| Formula | Space group | System | Method | Result |
|---|---|---|---|---|
| BaPd<sub>2</sub>Ge (barium palladium germanide) | #194 | - | vdW-DF3-opt1 | density of states within about 0.2 eV of the Fermi level 0.625 states/eV per atom |
| (110)-oriented intermetallic Pt<sub>4</sub>Pd<sub>4</sub>Zn surface | #139 | 5.8 Å film | r2SCAN | mean distance to the nearest neighbour 2.673 Å; distance between the film's outermost nuclei 3.822 Å; shortest distance between two atoms 2.667 Å |
| Heusler GeLiNi<sub>2</sub> | - | Ni-site Co, 1 in 16 | r2SCAN | substitution energy 0.5 eV |
| (110)-oriented intermetallic Ti<sub>2</sub>MoAu surface | #123 | 6.8 Å film | r2SCAN+SOC | work function 4.4 eV |